Calculated properties

1. InAl2PAs2 (Imm2), neutral Al-on-As antisite (next to 4 Al), 30-atom cell, from the pure elements: RPBE+D3 (remark: doubtful: it includes the strain energy of another functional's geometry) E_form 3.69 eV
2. KAgNa₂Ti₂O₆ (C2, #5): PBEsol crystal density 3.864 g/cm3, nearest-neighbor distance averaged over all atoms 2.047 Å, a-axis lattice constant 5.694 Å, b 11.05 Å, c-axis length 5.321 Å, conventional-cell β 98.89 degrees
3. K3NaSe2 (P-4m2): RPBE (remark: doubtful: it includes the strain energy of another functional's geometry) energy relative to the composition-weighted average of K₂Se and Na₂Se in their Fm3̄m forms 32.12 meV/atom
4. NbReSi (P31m, #157), neutral Si monovacancy (V_Si) (6-fold site), 27-atom simulation cell: PBE density of states within about 0.4 eV of the Fermi energy 0.409 states/eV per atom